DFT results

| Crystal | Space group | Case | Method | Net magnetic moment [μB/atom] |
|---|---|---|---|---|
| MgZr₃Co₂ | P4/mmm | (110) facet, film thickness 4.3 Å | DFT-r2SCAN | 0.02 |
| Sc₂V₂O₇ | C2/m | - | DFT (LDA) | 0.18 |